Calculated properties

Formula	System	Method	Length of the breaking Cu-O bond in the transition state [angstrom]	Magnitude of the imaginary frequency at the transition state in the rigid-slab approximation [cm⁻¹]	net Bader charge on the adsorbate in the activated complex [e]	ZPE difference between transition state and initial state [eV]
reaction Cu(P(CH3)3)(acac)* → Cu(P(CH3)3)* + acac* on Al/Cu-terminated η2-CuAl(001) (axes b < c < a)	acac: acetylacetonate	rev-vdW-DF2	3.00	34	-1.12	0.02